Computed values

- ordered KCl0.75Br0.25 in Pmmm: DFT (LDA) largest K–ligand distance in the first coordination shell 3.755 Å
- vanadium niobium sulfide VNbS4 in P-6m2: DFT-PBE magnetization M 0.16 μ_B/atom